DFT results

| compound | symmetry | theory | density [g/cm³] | energy above competing phases [meV/atom] |
|---|---|---|---|---|
| Zn4CsSbTe3O16 | P-1 | PBEsol | 5.64 | 53 |